Simulation summary

tetragonal Mo₂Cr in I4/mmm; rVV10; density of states N(E) averaged over approximately E_F ± 0.2 eV 0.714 states/eV per atom; average v_F 5.657 10⁵ m/s
tetragonal Hf₂GeSiO₈ in I4̄; MACE-MPA-0 (machine-learned potential); elastic stiffness coefficient c44 76.52 GPa; VRH Poisson's ratio 0.311; longitudinal sound velocity v_l (polycrystalline) 6.669 km/s; transverse sound velocity v_t of the polycrystalline aggregate 3.494 km/s; θ_D from the mean sound velocity 535.5 K
monoclinic In₄AlGa₃S₃Se₅ in Pm; PBE+D3(BJ); atomic volume 26 Å^3/atom
kalsilite (KAlSiO4) in P63, In substituting for Si, 1 in 6; r²SCAN; substitutional energy 8.3 eV
greenockite (CdS), neutral cadmium vacancy defect (VCd), sulfur-rich, 36 atoms/cell; optB88-vdW (remark: doubtful: it includes the strain energy of another functional's geometry); energy of formation 2.1 eV
trigonal ZrSnTe₄ in P3̄m1, bismuth substituting for tin (BiSn), sublattice concentration 1/4; r²SCAN+D3(BJ); substitutional energy 0.5 eV
hexagonal CsScCl₃ in P6₃/mmc, neutral scandium vacancy defect (VSc), periodic cell with 30 atoms; GGA-PBE; average outward displacement of the defect's nearest neighbors 0.155 angstrom; largest atomic shift in the host crystal 0.237 angstrom
Nb5W3C8 in I4/mmm; GGA-PBEsol; density ρ 10.79 g cm⁻³; mean nearest-neighbour distance 2.195 angstrom; length of lattice vector a 6.232 angstrom; unit cell dimension c 8.813 angstrom; mean interatomic distance between niobium and its 6 nearest neighbouring atoms 2.208 angstrom; mean interatomic distance between tungsten and its 6 nearest neighbouring atoms 2.196 angstrom
orthorhombic AgPAsI in Pmm2; GGA-PBEsol; density of states N(E) averaged over approximately E_F ± 0.4 eV 0.357 states/eV per atom
ThAl3 in P63/mmc; GGA-PBEsol; atomic volume 21 Å^3/atom
hexagonal ZrN in P6₃/mmc, bismuth substituting for zirconium (BiZr), sublattice concentration 1/18; GGA-PBEsol; substitutional energy 6.7 eV
orthorhombic ordered Hf₀.₂₅Zr₀.₇₅Si₂ in C222, tungsten substituting for zirconium (WZr) (next to 10 Si and 4 Zr), W doping level: 16.7%; GGA-PBE; length of lattice vector a 5.043 angstrom; cell parameter along the b axis 8.894 angstrom; unit cell dimension c 8.605 angstrom; mean dopant–neighbour distance over the 14 closest atoms 2.940 angstrom; ΔV_atom/V_atom -2.764 %
tetragonal PbSnSe₂(100) slab in P4/nmm, 4.3 Å thin film; GGA-PBEsol; ionisation energy 4.7 eV
MnBi in P63/mmc; WC; density of states N(E) averaged over approximately E_F ± 0.2 eV 0.475 states/eV per atom; average v_F 5.583 10⁵ m/s; spin polarization around the Fermi energy 1.35 %; max. atomic spin moment m_s 3.535 μB [lab value: ordered moment = 4 μB (low-temperature phase, NiAs type, for Mn, 10 K, neutron diffraction)]
BaPb in Cmcm, (010) surface, 12.9 Å film; PW91 (remark: doubtful: it includes the strain energy of another functional's geometry); surface formation energy 0.3 J m⁻²
cubic Li₂PdAl in F4̄3m, neutral antisite lithium on the palladium sublattice (LiPd), periodic cell with 32 atoms; GGA-PBE; average outward displacement of the defect's nearest neighbors 0.059 angstrom; largest atomic shift in the host crystal 0.118 angstrom